Simulation summary

crystal, space group, case, expt., theory, result
orthorhombic TlInO2, Ima2, -, -, r²SCAN, shear modulus G 19 GPa; E 51 GPa
tetragonal Rh2WO6, P42/mnm, temperature: 300, -, "Boltzmann equation in PET-MAD, on a structure that the potential relaxed and DFT didn't", "off-diagonal share of the lattice thermal conductivity at 300 K in an MLIP-based BTE calculation 1.64 %; relative contribution of four-phonon processes to the scattering of heat-carrying modes at 300 K, from the Boltzmann transport equation with a machine-learned potential 3.5 %; phonon mean free path at which the normalized cumulative κL reaches 0.5 (BTE with an MLFF, T = 300 K) 87.9 nm; MLIP lattice thermal conductivity in the a direction at 300 K from the phonon BTE 23.58 W m⁻¹ K⁻¹; κph,b (300 K, MLIP + BTE) 23.58 W m⁻¹ K⁻¹; lattice thermal conductivity along the c axis at 300 K (BTE, MLIP) 18.27 W m⁻¹ K⁻¹"
rhombohedral ZrN, R-3m, -, "ZrN (cubic, Fm-3m): density 7.32 g/cm³ (293 K), cohesive energy 7.51 eV per atom (atomization energy from thermochemical data at 298 K)", r²SCAN, density 7.24 g/cm^3; formation energy ΔEcp relative to the most competing phases 33 meV atom⁻¹; E_coh 7.16 eV/atom; N(EF) 0.34 per eV per atom
λ-PrBO3, -, -, -, fully quasi-harmonic phonons in HSE06 (with r2SCAN's k-mesh correction), HSE06 fully quasi-harmonic mean linear CTE at 300 K 13.7 ×10⁻⁶ K⁻¹
orthorhombic RbKPdP2, Cmc21, -, -, r2SCAN+rVV10, formation energy per atom -0.54 eV/atom
cubic CdO, Fm-3m, -, -, HSE, magnetization M 0.00 Bohr magnetons per atom
monoclinic Ag3GeF7, Cm, -, -, "PBEsol, with HSE06's band energies", ambipolar mobility 1.0 cm²/(V s)
CsCu2Se2, I4/mmm, -, -, r²SCAN, magnetization M 0.00 Bohr magnetons per atom